Calculated properties

Ti6CuP2 (P-62m) by GGA-PBEsol => average DOS within approximately ±0.2 eV of the Fermi level 0.828 states/eV per atom, VRH shear modulus G 91.41 GPa, E_Hill 230.1 GPa, elastic tensor component C11 287.9 GPa, elastic tensor component C12 105.8 GPa, elastic tensor component C13 105.6 GPa